Simulation summary

crystal, space group, case, method, result
cristobalite-type phosphorus oxynitride, I212121, temperature: 300, r2SCAN, lattice thermal conductivity in its best direction at 300 K by the Boltzmann equation in r2SCAN 63.10 W/(m K); mean lattice thermal conductivity with one isotope of each element at 300 K by the Boltzmann equation in r2SCAN 56.34 W/(m K); share of the heat-carrying phonons' scattering that is by four-phonon collisions at 300 K by the Boltzmann equation in r2SCAN 7.0 %; free path beyond which half of the heat is carried at 300 K by the Boltzmann equation in r2SCAN 57.2 nm; lattice thermal conductivity along a at 300 K by the Boltzmann equation in r2SCAN 54.05 W/(m K); lattice thermal conductivity along b at 300 K by the Boltzmann equation in r2SCAN 63.10 W/(m K)
MgIn2P12N22, Pm, temperature: 300, r2SCAN, lattice thermal conductivity in its best direction at 300 K by the Boltzmann equation in r2SCAN 31.02 W/(m K); mean lattice thermal conductivity with one isotope of each element at 300 K by the Boltzmann equation in r2SCAN 19.45 W/(m K); share of the heat-carrying phonons' scattering that is by four-phonon collisions at 300 K by the Boltzmann equation in r2SCAN 3.9 %; free path beyond which half of the heat is carried at 300 K by the Boltzmann equation in r2SCAN 261.3 nm; lattice thermal conductivity along a at 300 K by the Boltzmann equation in r2SCAN 31.01 W/(m K); lattice thermal conductivity along b at 300 K by the Boltzmann equation in r2SCAN 23.44 W/(m K)
CaTiTa3V2Co2Ru4Sb7, R3m, temperature: 300, r2SCAN, lattice thermal conductivity in its best direction at 300 K by the Boltzmann equation in r2SCAN 8.95 W/(m K); mean lattice thermal conductivity with one isotope of each element at 300 K by the Boltzmann equation in r2SCAN 6.95 W/(m K); share of the heat-carrying phonons' scattering that is by four-phonon collisions at 300 K by the Boltzmann equation in r2SCAN 3.7 %; free path beyond which half of the heat is carried at 300 K by the Boltzmann equation in r2SCAN 51.0 nm; lattice thermal conductivity along a at 300 K by the Boltzmann equation in r2SCAN 8.95 W/(m K); lattice thermal conductivity along b at 300 K by the Boltzmann equation in r2SCAN 8.95 W/(m K)
Co3AlO6, R3, "temperature: 300, grain: 20", r2SCAN, lattice thermal conductivity in its best direction at 300 K by the Boltzmann equation in r2SCAN 66.86 W/(m K); mean lattice thermal conductivity with one isotope of each element at 300 K by the Boltzmann equation in r2SCAN 61.97 W/(m K); share of the heat-carrying phonons' scattering that is by four-phonon collisions at 300 K by the Boltzmann equation in r2SCAN 1.3 %; free path beyond which half of the heat is carried at 300 K by the Boltzmann equation in r2SCAN 131.9 nm; lattice thermal conductivity along a at 300 K by the Boltzmann equation in r2SCAN 59.45 W/(m K); lattice thermal conductivity along b at 300 K by the Boltzmann equation in r2SCAN 59.45 W/(m K)
Hg2As3P, C2, -, r2SCAN, lattice thermal conductivity in its best direction at 300 K by the Boltzmann equation in r2SCAN 2.44 W/(m K)
GaAsO4, Cmmm, "temperature: 300, grain: 20", r2SCAN, lattice thermal conductivity in its best direction at 300 K by the Boltzmann equation in r2SCAN 41.18 W/(m K); mean lattice thermal conductivity with one isotope of each element at 300 K by the Boltzmann equation in r2SCAN 31.21 W/(m K); share of the heat-carrying phonons' scattering that is by four-phonon collisions at 300 K by the Boltzmann equation in r2SCAN 8.2 %; free path beyond which half of the heat is carried at 300 K by the Boltzmann equation in r2SCAN 49.9 nm; lattice thermal conductivity along a at 300 K by the Boltzmann equation in r2SCAN 38.36 W/(m K); lattice thermal conductivity along b at 300 K by the Boltzmann equation in r2SCAN 13.15 W/(m K)
sodium erbium fluoride (NaErF4), P3, temperature: 300, r2SCAN, lattice thermal conductivity in its best direction at 300 K by the Boltzmann equation in r2SCAN 2.61 W/(m K); mean lattice thermal conductivity with one isotope of each element at 300 K by the Boltzmann equation in r2SCAN 2.20 W/(m K); share of the heat-carrying phonons' scattering that is by four-phonon collisions at 300 K by the Boltzmann equation in r2SCAN 6.0 %; free path beyond which half of the heat is carried at 300 K by the Boltzmann equation in r2SCAN 23.9 nm; lattice thermal conductivity along a at 300 K by the Boltzmann equation in r2SCAN 2.00 W/(m K); lattice thermal conductivity along b at 300 K by the Boltzmann equation in r2SCAN 2.00 W/(m K)
K2PbUO6, Fm-3m, temperature: 300, r2SCAN, lattice thermal conductivity in its best direction at 300 K by the Boltzmann equation in r2SCAN 4.12 W/(m K); mean lattice thermal conductivity with one isotope of each element at 300 K by the Boltzmann equation in r2SCAN 4.12 W/(m K); share of the heat-carrying phonons' scattering that is by four-phonon collisions at 300 K by the Boltzmann equation in r2SCAN 22.8 %; free path beyond which half of the heat is carried at 300 K by the Boltzmann equation in r2SCAN 4.8 nm; lattice thermal conductivity along a at 300 K by the Boltzmann equation in r2SCAN 4.12 W/(m K); lattice thermal conductivity along b at 300 K by the Boltzmann equation in r2SCAN 4.12 W/(m K)
CaDy2Ta2WN6, C2221, -, r2SCAN, lattice thermal conductivity in its best direction at 300 K by the Boltzmann equation in r2SCAN 29.82 W/(m K)
Mg2NbO2F3, P2/m, temperature: 300, r2SCAN, lattice thermal conductivity in its best direction at 300 K by the Boltzmann equation in r2SCAN 23.27 W/(m K); mean lattice thermal conductivity with one isotope of each element at 300 K by the Boltzmann equation in r2SCAN 13.92 W/(m K); share of the heat-carrying phonons' scattering that is by four-phonon collisions at 300 K by the Boltzmann equation in r2SCAN 5.8 %; free path beyond which half of the heat is carried at 300 K by the Boltzmann equation in r2SCAN 21.0 nm; lattice thermal conductivity along a at 300 K by the Boltzmann equation in r2SCAN 13.62 W/(m K); lattice thermal conductivity along b at 300 K by the Boltzmann equation in r2SCAN 23.27 W/(m K)
MgP2, Pna21, -, r2SCAN, lattice thermal conductivity in its best direction at 300 K by the Boltzmann equation in r2SCAN 14.98 W/(m K)
olivine-type Ca2GeS4, -, -, r²SCAN+rVV10, lattice thermal conductivity in its best direction at 300 K by the Boltzmann equation in r2SCAN 4.98 W/(m K)
Cs2HgSnTe4, I-42m, temperature: 300, r²SCAN+rVV10, lattice thermal conductivity in its best direction at 300 K by the Boltzmann equation in r2SCAN 0.90 W/(m K); mean lattice thermal conductivity with one isotope of each element at 300 K by the Boltzmann equation in r2SCAN 0.63 W/(m K); share of the heat-carrying phonons' scattering that is by four-phonon collisions at 300 K by the Boltzmann equation in r2SCAN 13.0 %; free path beyond which half of the heat is carried at 300 K by the Boltzmann equation in r2SCAN 14.0 nm; lattice thermal conductivity along a at 300 K by the Boltzmann equation in r2SCAN 0.50 W/(m K); lattice thermal conductivity along b at 300 K by the Boltzmann equation in r2SCAN 0.50 W/(m K)
Mg2SnGeP4, I-4, -, r2SCAN, lattice thermal conductivity in its best direction at 300 K by the Boltzmann equation in r2SCAN 19.37 W/(m K)
BeSi4O9, Cccm, temperature: 300, r2SCAN, lattice thermal conductivity in its best direction at 300 K by the Boltzmann equation in r2SCAN 8.01 W/(m K); mean lattice thermal conductivity with one isotope of each element at 300 K by the Boltzmann equation in r2SCAN 6.66 W/(m K); share of the heat-carrying phonons' scattering that is by four-phonon collisions at 300 K by the Boltzmann equation in r2SCAN 15.4 %; free path beyond which half of the heat is carried at 300 K by the Boltzmann equation in r2SCAN 66.3 nm; lattice thermal conductivity along a at 300 K by the Boltzmann equation in r2SCAN 6.34 W/(m K); lattice thermal conductivity along b at 300 K by the Boltzmann equation in r2SCAN 5.59 W/(m K)
Ba3CaCe3ThAs8, R-3m, temperature: 300, r²SCAN+rVV10, lattice thermal conductivity in its best direction at 300 K by the Boltzmann equation in r2SCAN 5.31 W/(m K); mean lattice thermal conductivity with one isotope of each element at 300 K by the Boltzmann equation in r2SCAN 4.51 W/(m K); share of the heat-carrying phonons' scattering that is by four-phonon collisions at 300 K by the Boltzmann equation in r2SCAN 7.8 %; free path beyond which half of the heat is carried at 300 K by the Boltzmann equation in r2SCAN 35.4 nm; lattice thermal conductivity along a at 300 K by the Boltzmann equation in r2SCAN 4.08 W/(m K); lattice thermal conductivity along b at 300 K by the Boltzmann equation in r2SCAN 4.08 W/(m K)